We ran r²SCAN on HSE06 geometries on Al on the Si site adjacent to a H interstitial (Al_Si–H_i) in 4H-silicon carbide (4H polytype, charge -1, spin 1/2, on the quasi-cubic site of Si, about Cs symmetry, nucleus: C with 3 Si at 1.85 to 1.87 Å, 1 Al at 1.99 Å and 1 H at 2.06 Å, 2.06 Å from the atom with the most spin, mean of 2 alike) (remark: this charge is never the stable one; in a test radical the isotropic part was over 25% off the all-electron value) and found that its isotropic ¹³C hyperfine coupling a is 40.4 MHz and its axial ¹³C hyperfine coupling b (A∥ = a + 2b) is 5.67 MHz. When C on Si's site next to Sb on Si's site in diamond cubic Si in Fd-3m (charge 0, spin 1/2, about C3v symmetry, nucleus: C with 3 Si at 1.94 Å and 1 Sb at 2.58 Å, part of the defect and with the most spin) is calculated with r²SCAN on HSE06 geometries (remark: in a test radical the isotropic part was over 25% off the all-electron value), the isotropic ¹³C hyperfine coupling a is 189 MHz and the axial ¹³C hyperfine coupling b (A∥ = a + 2b) is 25.7 MHz. When a substitutional N dopant adjacent to a H interstitial (N_C–H_i) in cubic diamond (carbon) (charge +1, spin 1/2, about C3v symmetry, nucleus: C with 4 C at 1.52 to 1.54 Å, 3.66 Å from the atom with the most spin, mean of 3 alike) is calculated with DD-PBE0 on HSE06 geometries, the isotropic ¹³C hyperfine coupling a is 9.07 MHz, the axial ¹³C hyperfine coupling b (A∥ = a + 2b) is 1.58 MHz and the net spin on the atom (in its Voronoi cell) is 0.011 electrons. We ran DD-PBE0 on HSE06 geometries on C on the B site (CB) in h-boron nitride (at the measured lattice, charge 0, spin 1/2, about C3v symmetry, nucleus: C with 3 N at 1.41 Å, part of the defect and with the most spin) and found that its isotropic ¹³C hyperfine coupling a is 116 MHz, its axial ¹³C hyperfine coupling b (A∥ = a + 2b) is 69.4 MHz and its net spin on the atom (in its Voronoi cell) is 0.567 electrons.